First-principles data

crystal	symmetry	theory	E_f [eV/atom]
Sc3Al2InN6 (scandium aluminum indium nitride)	Pmm2, #25	PBEsol	-1.37